Calculated properties

[the study of doping limits (r²SCAN, against HSE06's band edges)] Sb6O8S (R-3): p-type doping limit above the VBM = 1.29 eV
[the study of doping limits (r²SCAN+rVV10, against HSE06's band edges)] InMgCuTe₃ (No. 20): p-type doping limit above the VBM = 0.33 eV, n-type Fermi-level limit below EC = 0.48 eV, minimum of the electron and hole doping limits = 0.33 eV
[the study of doping limits (r²SCAN+rVV10, against HSE06's band edges)] BeHg₃Te₄ (No. 121): p-type doping limit above the VBM = -0.53 eV, n-type Fermi-level limit below EC = 0.07 eV
[the study of doping limits (r²SCAN, against HSE06's band edges)] Ba₄Sb₂O (No. 107): p-type doping limit above the VBM = -0.39 eV, n-type Fermi-level limit below EC = -0.67 eV
[the study of doping limits (r²SCAN, against HSE06's band edges)] CaZr2O5 (Cmcm): p-type doping limit above the VBM = 2.24 eV, n-type Fermi-level limit below EC = 0.49 eV
[the study of doping limits (r²SCAN+rVV10, against HSE06's band edges)] SiS (Cmcm): p-type doping limit above the VBM = -1.50 eV
[the study of doping limits (r²SCAN+rVV10, against HSE06's band edges)] YSbSe₃ (No. 160): p-type doping limit above the VBM = 0.04 eV
[the study of doping limits (r²SCAN, against HSE06's band edges)] ScSeS (No. 2): p-type doping limit above the VBM = -0.06 eV